Computed values

quadruple perovskite NdCu3Fe4O12, temperature: 300 K / r2SCAN+U / % of heat-carrying phonon scattering from 4ph processes: 3 / percentage contribution of tunneling to thermal conductivity: 5
monoclinic Cr(BF4)2 [C2/c], temperature: 300 K / r2SCAN+U / % of heat-carrying phonon scattering from 4ph processes: 14 / percentage contribution of tunneling to thermal conductivity: 34